First-principles data

Formula, Space group, Case, Functional, Remark, Result
AuFeY2, P4/mmm, under biaxial strain of +0.75% in the (001) plane, PBEsol, -, out-of-plane strain normal to (001) -0.750 %
Pd3Co, P63/mmc, -, r²SCAN, -, computed band gap Eg 0.00 eV
TiAsS4, P2/m, -, r²SCAN, -, mean density of states in a window of roughly ±0.2 eV centred on EF 0.329 states/eV per atom
SrCaPBr, R3m, -, PET-OMat-S (machine-learned potential), without LO-TO splitting, ω_max(Γ) 245 cm-1
CdFe2Mn, P4/mmm, -, PBEsol, -, mean density of states in a window of roughly ±0.2 eV centred on EF 1.001 states/eV per atom; mean Fermi velocity ⟨vF⟩ 2.479 10⁵ m/s; spin polarization near the Fermi level -55.48 %; G_VRH 36.35 GPa; VRH-averaged elastic modulus E 99.92 GPa; stiffness matrix element C11 147.4 GPa
CuScS2, R-3m, -, PBEsol, -, directional harmonic mean hole mass ⟨1/mh*⟩⁻¹ 0.441 m0; stiffness matrix element C11 84.60 GPa; stiffness matrix element C12 33.80 GPa; stiffness matrix element C13 58.95 GPa; stiffness matrix element C33 239.2 GPa
Al4TeSe5, C2, -, r²SCAN, -, electron effective mass m* 0.11 m0
LaBaNaBr6, P3, -, HSE06, -, heat of formation -2.24 eV atom⁻¹
TaBiSe4, C2/m, -, MS0, -, computed band gap Eg 0.00 eV
NbRu2Ag, P4/mmm, -, PET-OMat-S (machine-learned potential), -, stiffness matrix element C44 151.3 GPa; Poisson's ratio (Hill) 0.299; longitudinal sound speed in the polycrystalline material 5.663 km s⁻¹; shear sound speed (polycrystalline) 3.033 km s⁻¹; elastic-constant Debye temperature TD 404.5 K
ZnInAlSeTe3, P1, -, r2SCANh, -, computed band gap Eg 1.98 eV
C6H12N2O4Sn, C2/c, -, HSE06, -, computed band gap Eg 5.12 eV
Pd4CuSe, C2/m, -, TM, -, mean density of states in a window of roughly ±0.2 eV centred on EF 0.625 states/eV per atom
CdSb2, Pa-3, -, MS-B86bl, -, computed band gap Eg 0.00 eV
Be2BO3H, R-3c, under biaxial strain of -3% in the (0001) plane, r²SCAN, -, electron effective mass m* 1.23 m0
PtPdY3La2, P-1, under biaxial strain of +1.5% in the (001) plane, vdW-DF-cx, -, mean density of states in a window of roughly ±0.4 eV centred on EF 1.211 states/eV per atom